Calculated properties

hybrid DFT (HSE06) run on monoclinic VSnS₄ (space group P2/m), sheet, 2 layers finished: maximum spin magnetic moment on a single atom = 1.132 μ_B
r2SCAN+rVV10 run on BiI3-type FeCl₃, sheet, 1 layer (remark: not the ground state) finished: maximum spin magnetic moment on a single atom = 3.997 μ_B